Calculated properties

one Ru_Ti substitutional defect at 4.2 Å depth under the TiN(100) surface by rev-vdW-DF2 => height of Ru relative to the top atomic plane of the clean surface -4.34 angstrom, Δr(Ru) relative to the lattice site 0.09 angstrom, shortest Ru–N distance 2.09 angstrom, shortest Ru–Ti distance 2.95 angstrom, Bader effective charge of Ru 0.89 e, maximum displacement of the host atoms 0.08 angstrom